DFT results

Calculations on B2 ruthenium monoaluminide (space group Pm-3m) with LDA yield an electronic DOS in a window of about ±0.2 eV centered on the Fermi energy of 0.808 states/eV per atom and a mean magnitude of the group velocity on the Fermi surface of 5.497 10⁵ m/s.

With PBEsol, we obtain for Ag3Zn3Ga2 (space group P-6m2) an electronic DOS in a window of about ±0.2 eV centered on the Fermi energy of 0.232 states/eV per atom.

Calculations on rhombohedral K5AuCO (space group R3m) with PBE+D3(BJ) yield an electronic DOS in a window of about ±0.2 eV centered on the Fermi energy of 0.834 states/eV per atom.

Calculations on alpha-elemental tin (space group Fd-3m) with TPSS (remark: doubtful) yield an electronic DOS in a window of about ±0.2 eV centered on the Fermi energy of 0.053 states/eV per atom.

Calculations on ZrMo3N4 (space group Cmmm) with PBEsol yield an electronic DOS in a window of about ±0.2 eV centered on the Fermi energy of 0.615 states/eV per atom.

With PBE, we obtain for tetragonal Al2NP (space group P-4m2) ((110)-plane biaxial strain: +2.4%) (remark: doubtful) an electronic DOS in a window of about ±0.2 eV centered on the Fermi energy of 0.090 states/eV per atom.

With revPBE, we obtain for Li4AuInSn2 (space group R-3m) an electronic DOS in a window of about ±0.2 eV centered on the Fermi energy of 0.312 states/eV per atom.

Calculations on rhombohedral In4P3As (space group R-3m) ((10-10)-plane biaxial strain: -2.4%) with PBEsol yield an electronic DOS in a window of about ±0.2 eV centered on the Fermi energy of 0.476 states/eV per atom, an energy relative to the unstrained structure of 10.20 meV/atom and a mean in-plane normal stress in the tension-positive convention of -3.374 GPa.

Calculations on monoclinic Ni2AgCuSn4 (space group P2/m) with r2SCAN yield an electronic DOS in a window of about ±0.2 eV centered on the Fermi energy of 0.389 states/eV per atom.

Calculations on trigonal Ru2Ge3 (space group P-3m1) with WC yield an electronic DOS in a window of about ±0.2 eV centered on the Fermi energy of 0.535 states/eV per atom.

Calculations on rhombohedral Ti3Nb2CN4 (space group R3m) (under uniaxial strain of +2% in the [0001] direction) with PBEsol yield an electronic DOS in a window of about ±0.2 eV centered on the Fermi energy of 0.351 states/eV per atom, an energy relative to the unstrained structure of 4.589 meV/atom and a uniaxial stress (+ tensile, − compressive) of 7.723 GPa.

With r2SCAN, we obtain for monoclinic VSnS4 (space group P2/m) (under uniaxial strain of +0.8% in the [001] direction) an electronic DOS in a window of about ±0.2 eV centered on the Fermi energy of 0.465 states/eV per atom, a spin polarisation of the electronic states near the Fermi level of 72.14 % and a maximum spin magnetic moment on a single atom of 1.199 μ_B.

Calculations on orthorhombic CaTiAsCl (space group Pmm2) with PBE (remark: doubtful: the run may have ended in a false, metastable or unconverged electronic or spin state) yield an electronic DOS in a window of about ±0.2 eV centered on the Fermi energy of 1.067 states/eV per atom, a mean magnitude of the group velocity on the Fermi surface of 1.980 10⁵ m/s and a maximum spin magnetic moment on a single atom of 0.000 μ_B.

With SCAN, we obtain for Nb (space group Im-3m) (at 2 GPa) an electronic DOS in a window of about ±0.2 eV centered on the Fermi energy of 1.453 states/eV per atom and a mean magnitude of the group velocity on the Fermi surface of 5.844 10⁵ m/s.

Calculations on orthorhombic LiTi3O4 (space group Cmmm) (20 GPa) with r2SCAN yield an electronic DOS in a window of about ±0.2 eV centered on the Fermi energy of 0.376 states/eV per atom.

With LAK, we obtain for rhombohedral SrHfP2 (space group R-3m) (2 GPa) an electronic DOS in a window of about ±0.2 eV centered on the Fermi energy of 0.084 states/eV per atom.

Calculations on trigonal ZrTe2 (zirconium(IV) telluride) (space group P-3m1) with r²SCAN+rVV10 yield an electronic DOS in a window of about ±0.2 eV centered on the Fermi energy of 0.214 states/eV per atom and a mean magnitude of the group velocity on the Fermi surface of 3.943 10⁵ m/s.

Calculations on orthorhombic Cd3MgTe4 (space group Cmmm) with PBE+D4 yield an electronic DOS in a window of about ±0.2 eV centered on the Fermi energy of 0.338 states/eV per atom.

With LAK, we obtain for PtTa4C4Sn (space group P3m1) (at 4.5 GPa) an electronic DOS in a window of about ±0.2 eV centered on the Fermi energy of 0.547 states/eV per atom.

Calculations on B2 AlIr (space group Pm-3m) (at the lattice parameters of AlCu) with PBEsol (remark: doubtful) yield an electronic DOS in a window of about ±0.2 eV centered on the Fermi energy of 0.234 states/eV per atom.

Calculations on trigonal MoVSSe3 (space group P3m1) with r²SCAN+rVV10 yield an electronic DOS in a window of about ±0.2 eV centered on the Fermi energy of 0.152 states/eV per atom, a spin polarisation of the electronic states near the Fermi level of -49.42 % and a maximum spin magnetic moment on a single atom of 1.000 μ_B.

With rSCAN, we obtain for tetragonal NbZrO4 (space group P-4m2) an electronic DOS in a window of about ±0.2 eV centered on the Fermi energy of 0.645 states/eV per atom.

With PW91, we obtain for orthorhombic WMoO4 (space group Cmmm) an electronic DOS in a window of about ±0.2 eV centered on the Fermi energy of 0.309 states/eV per atom.

Calculations on orthorhombic ZrTiSi2 (space group Pmmm) with PBE yield an electronic DOS in a window of about ±0.2 eV centered on the Fermi energy of 0.505 states/eV per atom and a mean magnitude of the group velocity on the Fermi surface of 4.678 10⁵ m/s.

With LDA, we obtain for tetragonal FePdCo2 (space group I4/mmm) ((001)-plane biaxial strain: -1.2%) an electronic DOS in a window of about ±0.2 eV centered on the Fermi energy of 1.061 states/eV per atom, a mean magnitude of the group velocity on the Fermi surface of 2.972 10⁵ m/s, a spin polarisation of the electronic states near the Fermi level of -68.37 % and a maximum spin magnetic moment on a single atom of 2.666 μ_B.

Calculations on monoclinic NbMoS3 (space group P21/m) (shear strain of +0.75% between the [001] and [010] directions) with PBE yield an electronic DOS in a window of about ±0.2 eV centered on the Fermi energy of 0.360 states/eV per atom, an energy relative to the unstrained structure of 0.165 meV/atom and a σ_shear of 0.436 GPa.

Calculations on hexagonal InAl3C3 (space group P-6m2) (under uniaxial strain of -0.5% in the [0001] direction) with PW91 yield an electronic DOS in a window of about ±0.2 eV centered on the Fermi energy of 0.243 states/eV per atom.

Calculations on rhombohedral AgAl (space group R-3m) (+2.4% biaxial strain parallel to (0001), zero out-of-plane strain) with PBE yield an electronic DOS in a window of about ±0.2 eV centered on the Fermi energy of 0.353 states/eV per atom and a mean magnitude of the group velocity on the Fermi surface of 10.23 10⁵ m/s.

With optB88-vdW, we obtain for Au3Sb (space group P-6m2) an electronic DOS in a window of about ±0.2 eV centered on the Fermi energy of 0.360 states/eV per atom.

With r2SCAN, we obtain for rhombohedral PbSn (space group R-3m) ((10-10)-plane biaxial strain: +3%) an electronic DOS in a window of about ±0.2 eV centered on the Fermi energy of 0.518 states/eV per atom, a mean magnitude of the group velocity on the Fermi surface of 13.11 10⁵ m/s and a mean in-plane normal stress in the tension-positive convention of 0.835 GPa.

Calculations on hexagonal NbWIr6 (space group P-6m2) with PBEsol yield an electronic DOS in a window of about ±0.2 eV centered on the Fermi energy of 0.445 states/eV per atom.

Calculations on WMoO5 (space group Amm2) (+2.4% biaxial strain in the (001) plane) with PBEsol yield an electronic DOS in a window of about ±0.2 eV centered on the Fermi energy of 0.408 states/eV per atom, an energy relative to the unstrained structure of 23.05 meV/atom and a mean in-plane normal stress in the tension-positive convention of 11.40 GPa.